crystal  space group  method  result
In₃TeSe₃  R3̄  r2SCAN+rVV10  exfoliation energy 17.9 meV/Å^2; exfoliation energy E_exf (dispersion term omitted) 4.8 meV/Å^2
monoclinic NbTe₂  C2/m  r2SCAN+rVV10  exfoliation energy 28.8 meV/Å^2; exfoliation energy E_exf (dispersion term omitted) 10.0 meV/Å^2
Ta₃Nb₂O₁₁ClF  Cmcm  r2SCAN+D4  exfoliation energy 8.4 meV/Å^2
ZnNiP₂S₆  P2₁  r2SCAN+rVV10  exfoliation energy 17.4 meV/Å^2
Ta₇S₁₂  C2/m  r2SCAN+rVV10  exfoliation energy 27.1 meV/Å^2; exfoliation energy E_exf (dispersion term omitted) 5.7 meV/Å^2
BiSbO₂S  P2₁/m  r2SCAN+D4  exfoliation energy 20.1 meV/Å^2
WMoTe₄  Pmmn  r2SCAN+rVV10  exfoliation energy 23.3 meV/Å^2; IP of the freestanding monolayer 4.98 eV; 2D magnetization M2D of a freestanding layer 0 μB per nm²; calculated minimum vertical gap of the isolated monolayer minus its band gap 0.00 eV; calculated band gap shift of the free-standing single layer relative to the bulk 0.23 eV